With r2SCAN+rVV10, we obtain for TlSe-type In$_{0.5}$Ga$_{0.5}$Te a mass of tellurium liberated in step 1 relative to initial sample mass of 29.0 %.